Computed values

GGA-PBEsol predicts that tungsten substituting for gallium in cubic GaSb (+1 charge state with 2 unpaired e⁻) has a distance from W to Sb (the 4 nearest Sb) of 2.63 Å.